DFT results

The band of the bend of SiH bonded to Ge and two Si (2 modes per cell) at the reacting site before the step SiH4(g) → SiH3* + H* (at two bonded surface atoms (bare Ge and bare Ge)) on otherwise H-covered Si(110) (1.3 nm² cell) was studied in DFT (PBEsol) (remark: not checked against measurements), where its infrared intensity (per cell, field normal to the surface) equals 0.9 km/mol.
The band of the torsion of OH bonded to Hf (one mode per cell) at the reacting site after the step Hf-O-H* + SiH3(NiPr2) → Hf-O-SiH3* + HNiPr2 (earlier: HfCl4 binds at O-H and loses Cl as HCl, then H2O replaces the grafted group's Cl with OH, releasing HCl (three times)) on α-cristobalite SiO2(101) with 4.9 single silanols per nm² (1.6 nm² cell) was studied in r²SCAN+rVV10 (remark: not checked against measurements; the product may have lower forms; less sure, as it couples to atoms that were held), where its infrared intensity (per cell, field normal to the surface) equals 11 km/mol.